Y2Pt3Cu [R-3m, rhombohedral]
functional: DFT (r2SCAN)
enthalpy of formation: -1.04 eV per atom

V6CuAu [Pm-3, cubic]
functional: MACE-MPA-0 (machine-learned potential)
remark: without LO-TO splitting
top zone-centre optical mode: 196 1/cm

Pt2Au3 [R-3m, rhombohedral], (0001) plane strained biaxially by +2%
functional: EAM (force field)
volume per atom: 17.8 A^3/atom

LiAg2SO4F [P-42m, tetragonal]
functional: HSE03+SOC
remark: doubtful: the cell and its end members may not have kept one structure
formation energy referenced to the P-43m phases of Ag3SO4F and Li3SO4F: 26.84 meV/atom

MgZn2C3N6 [C2/m, monoclinic]
functional: DFT (PBEsol)
isotropic aggregate VP: 6.576 km s⁻¹
polycrystalline shear wave velocity: 2.885 km s⁻¹
θD from elastic constants: 441.5 K

K2Ca2I5Br [P1, triclinic]
functional: hybrid DFT (HSE06)
density: 3.255 g/cm³
avg. NN distance rNN: 3.130 Å
cell length a: 8.061 Å
b-axis length: 8.116 Å
lattice parameter c: 8.968 Å
mean Br–neighbor distance (4 nearest neighbors): 3.179 Å

CsMg2GaSe4 [I-42m, tetragonal]
functional: DFT (PBEsol)
remark: doubtful
static relative permittivity: 9.5

ZrVSn [P4/nmm]
functional: HISS
average DOS within approximately ±0.2 eV of the Fermi level: 0.362 states/eV per atom

ilmenite-type MnNiO3
functional: vdW-DF-cx
maximum atom-resolved spin moment: 2.414 μB
measured: ordered moment 2.2 μB (for Mn, neutron diffraction)

RuPd5 [P-62m, hexagonal], +3% axial strain along [11-20] at fixed cross-section
functional: DFT-LDA
average DOS within approximately ±0.2 eV of the Fermi level: 2.024 states/eV per atom

cesium zirconium chloride (Cs2ZrCl6) [P-3m1, trigonal], +0.5% strain applied along the [1-100] axis
functional: DFT (r2SCAN)
ΔE vs. the undeformed cell: 0.061 meV/atom
uniaxial normal stress (compression negative): 0.121 GPa

LaIr3Rh2 [P6/mmm]
functional: PET-OMat-S (machine-learned potential)
remark: without LO-TO splitting
top zone-centre optical mode: 211 1/cm